Computed values

* a-SiO2 with F at an areal density of 4.1 × 10¹⁴ cm⁻², etch step (*O)3SiF + HF(g) + HF(g) → (*O)2SiF2 + *OH + HF(g) (HF breaking the Si-O back bond, with a second HF as the proton's relay), Si site, starting coordination 1 F (1.56 Å) + 3 O (1.61, 1.62, 1.64 Å), rupture of the 1.64 Å bond, lateral cell area 1.45 nm²: rev-vdW-DF2//r²SCAN+rVV10 (remark: r2SCAN+rVV10 missed its lab check on barriers; one patch of a glass that a learned potential made; one site of one small amorphous model; the surface is metastable, as it has a lower form) activation barrier (from the adsorbed state) 0.87 eV, transition-state energy (relative to the separated reactants) 0.17 eV, reverse barrier (from the adsorbed products) 1.67 eV, overall barrier (largest rise from any state to a later one, desorption included) 0.87 eV